DFT results

We ran r2SCAN on NiPt8 in I4/mmm, #139 and found that its mass per unit volume is 20.03 g/cc, its energy relative to the most stable decomposition products is -1 meV atom⁻¹, its cohesive energy is 5.61 eV per atom and its total DOS at the Fermi energy is 1.03 per eV per atom.
When cobalt diphosphide (CoP2) in P2_1/c, #14 (without spin polarization) is calculated with r2SCAN, the mass per unit volume is 5.17 g/cc and the cohesive energy is 4.35 eV per atom. In experiments on CoP2 (monoclinic, P21/c), the density is 5.08 g/cm³ (300 K).